DFT results

## a-InGaZnO4 obtained at a quenching rate of 270 K ps⁻¹, O atom (bonded to 1 In, 1 Ga and 2 Zn at 1.90 to 2.18 Å), defect-free, quenched sample 4
DFT-r2SCAN results
remark: such values missed their lab check; a learned potential made the glass
quadrupole coupling C_Q of ¹⁷O: -3.42 MHz
field-gradient asymmetry η: 0.72

## a-InGaZnO (In:Ga:Zn = 10:1:1), O atom (bonded to 3 In and 1 Zn; 3.58 Å from the defect) at interstitial H (charge -1; as a hydroxyl; nearest metals In at 2.6 Å, In at 2.7 Å, In at 2.7 Å, In at 2.8 Å and In at 2.9 Å)
HSE06 on r2SCAN geometries results
remark: such values missed their lab check; a learned potential made the glass; it may ionize in a larger cell; metals trap two of the electrons, and in HSE06 such forms are almost never as stable as charge +1
quadrupole coupling C_Q of ¹⁷O: -2.98 MHz

## a-InGaZnO (In:Ga:Zn = 4:2:3), O atom (bonded to 2 In and 1 Zn; 3.88 Å from the defect) at an O vacancy holding one H (charge -1; as H on metal; the missing O was bonded to 1 In, 1 Ga and 2 Zn; nearest metals Ga at 1.7 Å, Zn at 2.1 Å, In at 2.5 Å, Zn at 2.9 Å and Zn at 3.5 Å)
DFT-r2SCAN results
remark: such values missed their lab check; a learned potential made the glass; it may ionize in a larger cell; metals trap two of the electrons, and in HSE06 such forms are almost never as stable as charge +1
quadrupole coupling C_Q of ¹⁷O: 5.04 MHz
field-gradient asymmetry η: 0.77